DFT results

At the rev-vdW-DF2 level, Ir(CH2CH)(acac)(ads) on Ir(100) (acac: acetylacetonate) shows a shortest Ir-Ir bond length at the adsorbate/surface interface of 2.54 Å, a minimum bond length from adsorbed-species carbon to surface iridium of 2.05 Å, a minimum bond length from adsorbed-species oxygen to surface iridium of 2.00 Å, a longest C-C bond length in the adsorbate of 1.52 Å, an Ir-O bond length of the adsorbed species of 2.20 Å and a largest C-O bond length inside the adsorbate of 1.40 Å.